First-principles data

formula, symmetry, theory, ΔE_f [eV/atom]
YPdGa, No. 62, DFT (PBEsol), -0.93